DFT results

Within EV93, monoclinic MgAlGaO4 (space group Cm, monoclinic) is found to have a one-third of the trace of the high-frequency dielectric tensor of 3.306 and a static refractive index n(0) averaged over directions of 1.818.

Within PBEsol, monoclinic Pb4TeSO10 (space group Cm, monoclinic) is found to have a one-third of the trace of the high-frequency dielectric tensor of 4.627 and a static refractive index n(0) averaged over directions of 2.151.